First-principles data

DFT-HSE06 run on Sc3SiS2 (No. 71) finished: calculated band gap = 0.00 eV
DFT-HSE06 run on VMg2O3 (No. 71), +2% strain along the [010] axis, no transverse cell relaxation finished: largest on-site spin moment = 2.590 Bohr magnetons, strain energy per atom = 3.669 meV per atom, uniaxial normal stress (compression negative) = 6.253 GPa